Calculated properties

| Compound | System | Method | Remark | avg. cation Bader charge, cation plane no. 1 [e] | avg. cation Bader charge, cation plane no. 2 [e] | avg. cation Bader charge, cation plane no. 3 [e] | avg. cation Bader charge, cation plane no. 4 [e] | avg. cation Bader charge, cation plane no. 5 [e] | avg. cation Bader charge, cation plane no. 6 [e] |
|---|---|---|---|---|---|---|---|---|---|
| Mo(110)/w-Al0.67Sc0.33N(0001)/Mo(110) capacitor in short circuit | 8 cation planes thick, ordered alloy with zigzag chains of the rarer cation, bcc Mo strained to fit the film, single domain, with Ga in place of all the outermost cations at its top interface, polarized toward the top interface, planes counted from the interface that the polarization points away from | r2SCAN+rVV10 | not checked against measurements | 2.20 | 2.24 | 2.24 | 2.24 | 2.24 | 2.24 |